{"formula": "triclinic C16H4Cl4Bi4", "sg": "P-1, #2", "xc": "DFT-r2SCAN", "DOS near E_F (about ±0.4 eV) [states/eV per atom]": 0.066}
{"formula": "tetragonal AuSnBi", "sg": "I4mm, #107", "xc": "DFT-HSE06", "remark": "doubtful", "Fermi velocity averaged over the Fermi surface [10⁵ m/s]": 9.525}
{"formula": "trigonal Mn2Co3Ge", "sg": "P-3m1, #164", "xc": "DFT-r2SCAN", "lattice parameter along the a axis [Å]": 4.014, "unit-cell parameter c [Å]": 4.940, "calculated density [g/cm3]": 8.655, "mean NN distance [Å]": 2.456}
{"formula": "LiBiS", "sg": "P21/m", "xc": "DFT (LDA)", "Hill shear modulus [GPa]": 13.83, "VRH Young's modulus [GPa]": 35.44, "Voigt-Reuss-Hill Poisson ratio ν_VRH": 0.282, "polycrystalline P-wave velocity [km/s]": 2.775, "speed of sound (shear waves, polycrystal) [km/s]": 1.530, "Debye characteristic temperature from elastic data [K]": 177.9}
{"formula": "IrCo3CuAl3", "sg": "P4mm", "xc": "DFT-PBEsol", "formation energy per atom [eV per atom]": -0.31}
{"formula": "monoclinic Sn2BiAsSe2S3", "sg": "Cm, #8", "xc": "DFT-PBEsol", "calculated density [g/cm3]": 5.667, "mean NN distance [Å]": 2.582, "lattice parameter along the a axis [Å]": 12.57, "unit-cell edge length b [Å]": 5.682, "unit-cell parameter c [Å]": 8.928, "∠(a, c) of the conventional cell [degrees]": 134.5}
{"formula": "HfTiTl4Al6", "sg": "I-42m", "xc": "PET-MAD-S 1.6 (machine-learned potential)", "single-crystal elastic constant C44 [GPa]": 32.16, "Voigt-Reuss-Hill Poisson ratio ν_VRH": 0.268, "polycrystalline P-wave velocity [km/s]": 3.787, "speed of sound (shear waves, polycrystal) [km/s]": 2.133, "Debye characteristic temperature from elastic data [K]": 258.6}
{"formula": "trigonal NbSi2O6", "sg": "P-31m, #162", "xc": "DFT-PBEsol", "DOS near E_F (about ±0.2 eV) [states/eV per atom]": 0.574}
{"formula": "orthorhombic CaFeOTe", "sg": "Cmcm, #63", "xc": "DFT-HSE06", "net magnetic moment μ [μB/atom]": 0.00}
{"formula": "trigonal HfTi2SiC4", "sg": "P3m1, #156", "xc": "DFT-r2SCAN", "calculated smallest valence-to-conduction band gap at the same k-point [eV]": 1.179}
{"formula": "cubic KYHfTiO6", "sg": "F-43m, #216", "case": "in the KLaHfTiO6 lattice", "xc": "QSGW", "calculated band-gap energy [eV]": 4.81}
{"formula": "orthorhombic Ca4ZnCu5Al2", "sg": "Amm2, #38", "xc": "DFT-r2SCAN", "mean atomic volume [Å³/atom]": 18.3}
{"formula": "tetragonal Cs2TlAlCl6", "sg": "P4/mmm, #123", "xc": "DFT-PBEsol", "mean atomic volume [Å³/atom]": 30.9}
{"formula": "cubic Ru3GaC", "sg": "Pm-3m, #221", "xc": "DFT-r2SCAN", "DOS near E_F (about ±0.2 eV) [states/eV per atom]": 0.879, "Hill shear modulus [GPa]": 135.9, "VRH Young's modulus [GPa]": 348.9, "single-crystal elastic constant C11 [GPa]": 534.6, "single-crystal elastic constant C12 [GPa]": 135.9, "single-crystal elastic constant C44 [GPa]": 104.7}
{"formula": "tetragonal NbRu2Al", "sg": "P4/mmm, #123", "case": "67% unlike-species pairs, P4/mmm ordering", "xc": "PET-OMat-S (machine-learned potential)", "energy difference ΔE with respect to the Fm-3m ordered configuration [meV atom⁻¹]": 66.48}
{"formula": "rhombohedral Li7TaO6", "sg": "R3, #146", "xc": "DFT-PBEsol", "remark": "doubtful", "conduction-band effective mass [m_e]": 2.39}